DFT results

HSE06 hybrid DFT run on baddeleyite (ZrO2), nitrogen-nitrogen pair (N_O–N_O), charge +3, spin 1/2, on the O site with 3 Zr at a mean 2.09 Å and the O site with 3 Zr at a mean 2.09 Å, about C1 symmetry, nucleus: O with 4 Zr at 2.15 to 2.26 Å, 2.63 Å from the atom with the most spin finished: smallest-magnitude principal value of the ¹⁷O hyperfine tensor = -1.33 MHz, principal component of A(¹⁷O) with the second-largest magnitude = -1.48 MHz, principal component of A(¹⁷O) with the largest absolute value = -5.03 MHz, core-polarisation term of the isotropic ¹⁷O HFCC = 0.66 MHz